With LDA+U, we obtain for tetragonal BaSrCuO2Se (I4/mmm) (remark: doubtful: it includes the strain energy of another functional's geometry) a mixing energy relative to Ba2CuO2Se and Sr2CuO2Se in the P4/mmm structure of 16.01 meV per atom.